HSE06 gives the (11-20) surface of Ga2AlAs2Sb in P3m1 (10.3 Å film) a calculated band-gap energy of 1.24 eV.
MACE-MPA-0 (machine-learned potential) predicts that a nitrogen dopant on a carbon site (N_C) (site 4 of 4) in Sn₂Si₃C₄Ge in Cm, #8 (sublattice concentration 1/12) has a substitutional energy of -1.14 eV.
PBE gives a selenium dopant on an arsenic site (Se_As) (site 4 of 5) in In₆As₅Sb in Pm, #6 (sublattice concentration 1/10) (remark: doubtful: it includes the strain energy of another functional's geometry) a substitutional energy of -0.28 eV.
In the lab, Al6C3N2 (R-3m) shows a = 3.248, c = 40.03 Å (15R). PBE predicts that Al₆C₃N₂ in R3̄m, #166 has a lattice constant a of 3.275 angstrom and a c lattice constant of 40.52 angstrom.
LDA gives a (112̄0)-oriented Al₅P₃As₂ surface in R3m, #160 (4.0 Å thick film) an ionization potential (IP) of 5.94 eV.
PBEsol predicts that a (010)-oriented Al₃NPAs surface in Imm2, #44 (3.7 Å thick film) has a calculated band-gap energy of 1.16 eV.
rVV10 predicts that Se substituting for As (6-fold site) in As2S3 in C2/m (1 in 12) (remark: doubtful) has a substitutional energy of 1.56 eV.
PBEsol gives TaNI in P3m1, #156 a near-Fermi-level density of states (DOS, window half-width ≈ 0.4 eV) of 0.490 states/eV per atom.
PBEsol predicts that the (001) surface plane of tricobalt tetraselenide (Co₃Se₄) in C2/m, #12 (10.6 Å thick film) has a work function φ of 5.05 eV.
PBEsol gives PtPdSe₂S₂ in P2₁/c, #14 a bulk modulus of 40 GPa.
PBE0@PBE gives a (110) film of AlAs (about 14 Å thick, with Sb for the outermost As) a calculated direct band gap of 2.216 eV.
HSE06 gives a phosphorus dopant on a silicon site (P_Si) (next to 4 Si) in GeSi₂ in P3m1, #156 (sublattice concentration 1/16) (remark: doubtful) a calculated largest eigenvalue gap in the neighborhood of the Fermi level of 0.560 eV, a M_tot per cell of 0.500 Bohr magnetons and a maximum site-projected spin moment of 0.007 Bohr magnetons.
HSEsol predicts that a 2D form of In₂TeSe in Pmn2₁, #31 (2-layer slab) has a calculated direct band gap of 1.591 eV.
HSEsol predicts that a (010)-oriented Pb₃S₂Se surface in Immm, #71 (12.0 Å thick film) has an ionization potential (IP) of 4.81 eV.
r2SCAN gives CsLiBr₂ in P4/nmm, #129 a V/N of 33.6 Å³/atom.
r2SCAN predicts that a phosphorus dopant on a silicon site (P_Si) (site 1 of 3) in GeSi₉ in I4̄, #82 (sublattice concentration 1/27) has a calculated largest eigenvalue gap in the neighborhood of the Fermi level of 0.764 eV and a calculated energy of the lowest unoccupied state relative to the highest occupied state of 0.000 eV.
PBE predicts that a (100)-oriented LiCoAs surface in P4/nmm, #129 (9.4 Å thick film) has a surface energy per unit area of 1.08 J/m2.
PBE gives a (111) film of Co (about 8 Å thick, with Pd for the outermost Co) a mean nearest-neighbour distance of 2.458 angstrom, a thickness excluding van der Waals radii of 6.469 angstrom and a distance from a substituted site to the nearest host atom in the film of 2.682 angstrom.
PBEsol predicts that a (110)-oriented TiGeSi surface in F222, #22 (8.5 Å thick film) has a work function φ of 4.06 eV.
Experimentally, SiO2 (amorphous) has an ionisation energy of 9.4 eV. PBEsol predicts that a (0001)-oriented α-quartz silicon dioxide surface in P3₁21, #152 (9.1 Å thick film) has an ionization potential (IP) of 8.38 eV.
PBE+D3(BJ) predicts that the (110) surface of CuAlTe2 in I-42d (4.2 Å film) (remark: doubtful: it includes the strain energy of another functional's geometry) has a surface energy per unit area of 0.49 J/m2.
PBE gives O substituting for N (site 2 of 2) in Hf5C2N3 in C2/m (1 in 9) a near-Fermi-level density of states (DOS, window half-width ≈ 0.4 eV) of 0.242 states/eV per atom.
PET-OMAD-S (machine-learned potential) predicts that Hf₂Ti₂CN in Pm, #6 has a bulk modulus of 181 GPa.
PBE predicts that a neutral gallium vacancy (V_Ga) (site 1 of 2) in defect chalcopyrite manganese thiogallate (35-atom host supercell) has a mean outward displacement of first-shell atoms from the defect site of 0.109 angstrom and a greatest distance moved by any host atom of 0.134 angstrom.